Crystal & Case & Method & Remark & Energy change on adsorption of the intact reactant (negative if bound) [eV] & Reaction energy ΔE$_r$ (product relative to isolated reactants) [eV] \\
\hline
amorphous SiO$_2$ surface bearing 4.1 OH per square nanometer & etch step (*O)3SiF + CH3F(g) → (*O)2SiF2 + *OCH3 (CH3F breaking the Si-O back bond), at the Si atom initially bonded to one F (1.58 Å) and three O (1.60, 1.61, 1.63 Å), 1.63 Å bond cleaved, 1.45 nm² surface cell & RPBE//r2SCAN+rVV10 & not checked against measurements; one patch of a glass that a learned potential made; one site of one small amorphous model; the reference surface relaxed to a lower form; the surface is metastable, as it has a lower form & 0.15 & -1.11 \\
Si(100)-(2×1), with one H on each dimer atom & etch step (*Si)2(*SiH)CF + HF(g) → (*Si)(*SiH)CHF + *SiF (HF breaking the C-Si back bond; C in place of the reacting Si atom), 1.18 nm² cell & rev-vdW-DF2//r2SCAN+rVV10 & not checked against measurements & -0.37 & -0.78 \\